Computed values

According to hybrid DFT (HSE06), the C-C pair (C_Si–C_Si) in beta-Si3N4 (charge +1, spin 1/2, about Cs symmetry, nucleus: N with 1 C at 1.53 Å and 2 Si at 1.76 to 1.77 Å, 2.41 Å from the atom with the most spin, mean of 2 alike) (remark: the sign means little, as η is near 1) has a ¹⁴N nuclear quadrupole coupling constant of -4.06 MHz and a η of 0.98.
According to r2SCAN on HSE06 geometries, Na on Ga's site in wurtzite GaN (P63mc) (charge +1, spin 3/2, about C3v symmetry, nucleus: N with 3 Ga at 1.90 to 1.91 Å and 1 Na at 2.22 Å, 3.55 Å from the atom with the most spin) has a ¹⁴N nuclear quadrupole coupling constant of 0.02 MHz and a net spin within the atom's Voronoi cell of 0.290 electrons.